Computed values

optB88-vdW predicts that Zr3Cu3AuPb2 (P-62m) has a D(E) averaged from about 0.4 eV below to about 0.4 eV above E_F of 0.460 states/eV per atom.
r2SCAN gives BaSrTiNbO6 (F-43m) a D(E) averaged from about 0.4 eV below to about 0.4 eV above E_F of 0.209 states/eV per atom.
LAK gives WMoS4 (Cm) (remark: doubtful: it includes the strain energy of another functional's geometry) an E_form of -0.89 eV/atom.
PBE predicts that a (11-20)-oriented surface of GaAlNP (P3m1) (5.3-Å-thick slab) has an E_vac − E_VBM of 5.41 eV.